formula, system, method, remark, CBM depth below vacuum [eV]
ordered Sn₀.₅Ge₀.₅Se₀.₅Te₀.₅, "atomically thin sheet, +1.6% uniaxial strain along the shortest lattice vector", rev-vdW-DF2, doubtful, 3.5
zirconium nitride bromide (ZrNBr), "atomically thin sheet, biaxially strained in plane by +2%", r2SCAN+rVV10, -, 4.7
S₄SnZr, "atomically thin sheet, in the ZrSnSe₄ lattice", GGA-PBEsol, -, 6.3
zirconium(II) chloride (ZrCl₂), atomically thin sheet, GGA-PBEsol, -, 3.9
BiSbSnTe₄, "atomically thin sheet, uniaxially strained in-plane by +1%, normal to a shortest lattice vector", HSE06@PBE, -, 4.3
BiInSnTe₄, atomically thin sheet, TPSS, doubtful, 4.5
stannic sulfide (SnS₂), "atomically thin sheet, biaxially strained in plane by +1.5%", r²SCAN, -, 5.2
SSeZr, "atomically thin sheet, in the SnSSe lattice", HSE06@PBE, doubtful, 4.7
WMoS4, sheet, GGA-PBE, -, 4.0
InTe, "sheet, on the lattice of InSe", GGA-PBEsol, -, 3.7
Hf₃S₄Se₂, "atomically thin sheet, biaxially strained in plane by -1.5%", r²SCAN, -, 5.0
PtS₂Se₂Sn, atomically thin sheet, r²SCAN, -, 4.8
AsSbSeTe₂, atomically thin sheet, DFT-LDA, -, 4.4
BiGeSbTe₄, "atomically thin sheet, uniaxially strained in-plane by +4%, normal to a shortest lattice vector", HSE06@PBE, -, 4.4
Sb₂SnTe₄, "atomically thin sheet, biaxially strained in plane by -1.5%", r²SCAN, -, 4.0
PtS₆TiZr, "atomically thin sheet, biaxially strained in plane by +1.5%", GGA-PBE, -, 5.3
InGaSe2, sheet, PBE0@PBE, -, 3.7
SnSSe, sheet, r²SCAN, doubtful, 5.4
arsenous iodide (AsI₃), "atomically thin sheet, biaxially strained in plane by +2%", HSE06@PBE, -, 3.7
SSb₂Te₂, "atomically thin sheet, biaxially strained in plane by +0.75%", PBE+D3, doubtful, 5.5
VS2, "sheet, on the lattice of NbS2", r²SCAN, -, 6.3
Ge2SSe, "sheet, -1.2% biaxial strain in its plane", GGA-PBE, -, 3.4
ordered WS₁.₅Se₀.₅, "atomically thin sheet, uniaxially strained in-plane by +0.5%, normal to a shortest lattice vector", r²SCAN, doubtful, 3.5
Hf₂Se₆Ti, "atomically thin sheet, uniaxially strained in-plane by +1%, normal to a shortest lattice vector", GGA-PBE, -, 5.2
Bi₂MnTe₄, atomically thin sheet, GGA-PBEsol, -, 4.2
PbS₂Se₂Sn₃, atomically thin sheet, r²SCAN, doubtful, 2.8
S₈Sn₃Zr, atomically thin sheet, rSCAN, -, 5.9
MoSTe, "atomically thin sheet, +2% uniaxial strain along the shortest lattice vector, other dimensions fixed", r²SCAN, doubtful, 5.1
germanium(II) selenide (GeSe), atomically thin sheet, optB86b-vdW, -, 3.5
plumbous oxide (PbO), atomically thin sheet, GGA-PBEsol, -, 2.1
MgS₂Sn, atomically thin sheet, PBE+rVV10L, doubtful, 4.6
moly disulfide (MoS₂), "atomically thin sheet, uniaxially strained in-plane by -0.8%, normal to a shortest lattice vector", DFT-LDA, -, 4.2